Computed values

r2SCAN gives an isolated [110] wire in vacuum, 0.56 nm in diameter, of HfAl3 [I4/mmm, no. 139] (tI8 D0₂₂ lattice, 8 atoms per period along the axis, as Al6Hf2) (remark: partly reconstructed from the ideal cut; magnetic here, unlike the bulk, perhaps spuriously; functionals differ widely on its moments) a density of states at the Fermi level of 0.406 states/(eV atom).
r2SCAN gives a freestanding 1.14-nm-thick (110)-oriented thin film of titanium disilicide (TiSi2) [Cmcm, no. 63] (20-layer slab, Si-terminated on both sides, outermost Si–Si interlayer spacing 0.40 Å before relaxation) a density of states at the Fermi level of 0.447 states/(eV atom).
PBEsol on rescaled r2SCAN geometries predicts that a freestanding 2.87-nm-thick (100)-oriented thin film of AlSc [Pm-3m, no. 221] (17 atomic layers, symmetric Al termination) has a density of states at the Fermi level of 0.406 states/(eV atom).
RPBE on rescaled PBEsol geometries predicts that an isolated [100] wire in vacuum, 0.59 nm in diameter, of nickel (Ni) [Fm-3m, no. 225] (9 atoms/cell) has a density of states at the Fermi level of 2.29 states/(eV atom).
PBEsol gives zirconium atoms randomly occupying aluminum lattice sites in aluminum (Al) [Fm-3m, no. 225] (N_defects/N_sites = 12.0/100) a density of states at the Fermi level of 0.47 states/(eV atom).
PBEsol predicts that randomly placed Ta atoms on Al sites in RuAl [Pm-3m] (11.8 per 100 lattice sites, or 24% of the Al sites) has a density of states at the Fermi level of 0.55 states/(eV atom).
r2SCAN on PBEsol geometries gives a-PtAl2 (liquid-quenched) (remark: a learned potential made the glass) a density of states at the Fermi level of 0.26 states/(eV atom) and an energy above the Fm-3m crystal of 0.207 eV/atom.
PBEsol + non-self-consistent spin-orbit coupling on rescaled r2SCAN geometries predicts that an isolated [0001] wire in vacuum, 0.45 nm in diameter, of IrAl3 [P63/mmc, no. 194] (8-atom Al6Ir2 repeat unit) (remark: partly reconstructed from the ideal cut; run without spin, though it may be magnetic) has a density of states at the Fermi level of 0.923 states/(eV atom).